{"compound": "Cu2AlGaSe4", "space_group": "I-4", "method": "MACE-MPA-0 (machine-learned potential)", "CuAlSe2–CuGaSe2 mixing energy (I-42d endmembers as reference) [meV per atom]": -1.045}